DFT results

Li2HgSiSTe3 (Cm)
functional: PBEsol+U
calculated band gap: 0.7 eV

orthorhombic Al5N3PAs (C222)
functional: HSE
average volume per atom: 14 Å³/atom

trigonal ScGe2SbTe5 (P3m1), external pressure of 2 GPa
functional: LDA
directional harmonic mean hole mass ⟨1/mh*⟩⁻¹: 0.110 m_0

In5AlN4P2 (R3)
functional: HSE
electronic DOS in a window of about ±0.4 eV centered on the Fermi energy: 0.072 states/eV per atom

Sc5Ga3N8 (Cmm2)
functional: LDA
remark: doubtful: it includes the strain energy of another functional's geometry
ΔE vs. P2/m order: -0.819 meV atom⁻¹

rhombohedral Y3O (R-3c)
functional: rMGGAC
electronic DOS in a window of about ±0.2 eV centered on the Fermi energy: 0.979 states/eV per atom

triclinic GaHgBr4 (P-1), +4.5% (001) biaxial strain, out-of-plane dimension fixed
functional: r²SCAN+D3(BJ)
calculated band gap: 2.8 eV

Li2CaAg2As2 (R-3m)
functional: PET-MAD-S 1.6 (machine-learned potential)
minimum optical phonon frequency ω_min at the Γ point (imaginary modes negative): 56.00 cm⁻¹

orthorhombic ordered Mg0.75Zn0.25Se0.25S0.5Te0.25 (Pmm2), ordered, space group Pmm2, 29% unlike pairs
functional: PET-OMat-S (machine-learned potential)
average volume per atom: 26 Å³/atom

rhombohedral ordered In0.6Al0.4P0.4Sb0.6 (R3m)
functional: r²SCAN
average volume per atom: 29 Å³/atom

trigonal Ge2Ga2Te5 (P-3m1)
functional: r²SCAN+rVV10
formation enthalpy: -0.1 eV per atom

monoclinic W4Se5O3 (Cm)
functional: PET-MAD-S 1.6+D3(BJ) (machine-learned potential)
Voigt–Reuss–Hill shear modulus: 30.74 GPa
VRH Young's modulus: 76.75 GPa
VRH Poisson's ratio: 0.248

orthorhombic Ru6TaHf2Sc3 (Cmmm)
functional: GGA-PBEsol
bulk elastic modulus: 192 GPa

monoclinic Ni8Sb2P (C2/m)
functional: GGA-PBEsol
remark: doubtful: it relaxed to a cell whose proportions differ from the given one's by over 8%
electronic DOS in a window of about ±0.4 eV centered on the Fermi energy: 0.601 states/eV per atom
Voigt–Reuss–Hill shear modulus: 58.55 GPa
VRH Young's modulus: 158.7 GPa
VRH Poisson's ratio: 0.355
vL (polycrystal): 5.355 km/s
isotropic aggregate VS: 2.536 km/s

orthorhombic InSb (Cmcm), biaxial ε∥ = -0.5%, (010) plane
functional: LDA
electronic DOS in a window of about ±0.4 eV centered on the Fermi energy: 0.408 states/eV per atom

trigonal NiCo2HfSi5 (P3m1), under uniaxial strain of +1.6% in the [0001] direction
functional: SOGGA
average volume per atom: 14 Å³/atom

Hf2VSe4Te2 (C2/m), at 3 GPa
functional: PBEsol+DMFT
maximum long-time d-shell magnetic moment in the paramagnetic phase: 1.716 μ_B
maximum short-time (τ = 0) d-shell moment: 2.314 μ_B
m*/m_band: 2.442

monoclinic Mn2NbTe6 (C2/m)
functional: r²SCAN+rVV10
remark: doubtful: it relaxed to a cell whose proportions differ from the given one's by over 8%
bulk elastic modulus: 33 GPa

rhombohedral Co3AlSc2 (R-3m)
functional: GGA-PBEsol
electronic DOS in a window of about ±0.2 eV centered on the Fermi energy: 1.203 states/eV per atom
Voigt–Reuss–Hill shear modulus: 58.38 GPa
VRH Young's modulus: 155.1 GPa
elastic modulus C11: 253.6 GPa
elastic modulus C12: 88.19 GPa
elastic modulus C13: 109.4 GPa

monoclinic SnBa2Te3 (C2/c), external pressure of 3 GPa
functional: HSE
calculated min. direct gap: 2.008 eV

monoclinic Pb3Sc2Ge (Pm)
functional: r²SCAN+SOC
electronic DOS in a window of about ±0.2 eV centered on the Fermi energy: 0.521 states/eV per atom

rhombohedral Zn3CoMg2 (R-3m)
functional: PBEsol+DMFT
maximum long-time d-shell magnetic moment in the paramagnetic phase: 0.227 μ_B
maximum short-time (τ = 0) d-shell moment: 1.333 μ_B
m*/m_band: 1.360

monoclinic Ag2Te2S (C2/m), under uniaxial strain of +1.5% in the [010] direction
functional: GGA-PBEsol
average volume per atom: 26 Å³/atom

rhombohedral Ge3Si4C3 (R3m), under uniaxial strain of +1.5% in the [11-20] direction
functional: r²SCAN
average volume per atom: 15 Å³/atom

monoclinic ordered AgAlS1.5Te0.5 (C2), under uniaxial strain of +1.6% in the [001] direction
functional: HSE
remark: doubtful
directional harmonic mean hole mass ⟨1/mh*⟩⁻¹: 1.249 m_0

tetragonal Au2MgSiTe4 (I-42m)
functional: PET-OMat-S+D3(BJ) (machine-learned potential)
average volume per atom: 30 Å³/atom

orthorhombic HgAuCsO2 (Cmme)
functional: MGGAC
directional harmonic mean hole mass ⟨1/mh*⟩⁻¹: 0.938 m_0

orthorhombic Sn4Pd (Ccce), under uniaxial strain of +3% in the [100] direction
functional: AM05
electronic DOS in a window of about ±0.2 eV centered on the Fermi energy: 0.410 states/eV per atom

rhombohedral ZrMnSc2O6 (R3)
functional: r²SCAN
average electron effective mass: 1.95 m_0

monoclinic Al5Ag3IrRu (Cm)
functional: HSE
average volume per atom: 17 Å³/atom

rhombohedral SnCdO3 (R-3), external pressure of 10 GPa
functional: r²SCAN
calculated band gap: 2.0 eV
experiment: SnCdO3 (ilmenite, R-3) at ambient pressure: band gap = 3.07 eV

rhombohedral AgCaTeI (R-3m)
functional: r²SCAN
calculated band gap: 2.4 eV